Computed values

[DFT-r2SCAN] zhangpeishanite (BaClF): mean Ba Bader volume = 24.4 Å^3, mean Cl Bader volume = 31.6 Å^3, mean F Bader volume = 14.3 Å^3
[DFT-r2SCAN] ZrCuZn [P-62m]: mean Zr Bader volume = 14.8 Å^3, mean Cu Bader volume = 17.2 Å^3, mean Zn Bader volume = 16.2 Å^3
[DFT-r2SCAN] CsHg [P-1]: mean Cs Bader volume = 48.2 Å^3, mean Hg Bader volume = 49.5 Å^3
[DFT-r2SCAN] YAsO [Imm2]: mean Y Bader volume = 13.7 Å^3, mean As Bader volume = 26.8 Å^3, mean O Bader volume = 14.9 Å^3
[DFT-r2SCAN] YIrAs [I41md]: mean Y Bader volume = 14.8 Å^3, mean Ir Bader volume = 24.8 Å^3, mean As Bader volume = 20.6 Å^3
[r2SCAN+U] SrCoPuO6 [P-31c]: mean Sr Bader volume = 17.6 Å^3, mean Co Bader volume = 7.2 Å^3, mean Pu Bader volume = 13.1 Å^3, mean O Bader volume = 14.5 Å^3
[r2SCAN+rVV10] Cd2AuGaTe4 [I-42m]: mean Au Bader volume = 29.9 Å^3, mean Cd Bader volume = 24.2 Å^3, mean Ga Bader volume = 18.3 Å^3, mean Te Bader volume = 39.7 Å^3
[r2SCAN+rVV10] RbAuTe [Pmma]: mean Rb Bader volume = 29.0 Å^3, mean Au Bader volume = 31.4 Å^3, mean Te Bader volume = 45.8 Å^3
[DFT-r2SCAN] La2Rh3 [Cmce]: mean La Bader volume = 21.1 Å^3, mean Rh Bader volume = 21.3 Å^3
[DFT-r2SCAN] CaPd2Cu3 [P6/mmm]: mean Ca Bader volume = 13.2 Å^3, mean Pd Bader volume = 18.6 Å^3, mean Cu Bader volume = 15.0 Å^3
[DFT-r2SCAN] FePdP6 [C2/m]: mean Fe Bader volume = 10.3 Å^3, mean Pd Bader volume = 15.8 Å^3, mean P Bader volume = 16.2 Å^3
[r2SCAN+rVV10] MnTa2Te6 [C2/m]: mean Mn Bader volume = 12.2 Å^3, mean Ta Bader volume = 15.8 Å^3, mean Te Bader volume = 32.8 Å^3
[r2SCAN+rVV10] Cs2Ag2NpTe4 [C2/m]: mean Cs Bader volume = 38.7 Å^3, mean Ag Bader volume = 22.2 Å^3, mean Np Bader volume = 22.4 Å^3, mean Te Bader volume = 42.5 Å^3
[DFT-r2SCAN] Cs3RbTl2F6 [C2/m]: mean Cs Bader volume = 34.3 Å^3, mean Rb Bader volume = 26.4 Å^3, mean Tl Bader volume = 30.4 Å^3, mean F Bader volume = 17.0 Å^3
[DFT-r2SCAN] V3W3Mo [P-1]: mean V Bader volume = 11.0 Å^3, mean W Bader volume = 17.8 Å^3, mean Mo Bader volume = 16.4 Å^3
[DFT-r2SCAN] Pd2Zn5 [P4/mbm]: mean Pd Bader volume = 17.2 Å^3, mean Zn Bader volume = 14.0 Å^3